Computed values

Within r²SCAN+rVV10//rev-vdW-DF2, Ir(acac)3(ads) on Ir(100) (acac: acetylacetonate) (remark: the same calculation in rev-vdW-DF2 missed its lab check) is found to have an Ead (negative = bound) of -3.92 eV and a reaction energy to form it from solid iridium and gaseous CH₄, H₂O and H₂ of 15.40 eV. CH₃ on the (0001) surface of ruthenium precovered with 2.9 CH₂CHCH₂ species per nm² (1.02 nm² cell) was studied in r²SCAN+rVV10//rev-vdW-DF2 (remark: the same calculation in rev-vdW-DF2 missed its lab check on clean surfaces), where its Ead (negative = bound) equals -2.33 eV and its ΔE_ads relative to the clean surface (positive = weaker adsorption) equals 0.13 eV. Within r²SCAN+rVV10//rev-vdW-DF2, N2H4 adsorbed on Mo(110) precovered with 1.1 PhMe per nm² (1.75 nm² cell) (remark: the same calculation in rev-vdW-DF2 missed its lab check on clean surfaces) is found to have an Ead (negative = bound) of -1.64 eV.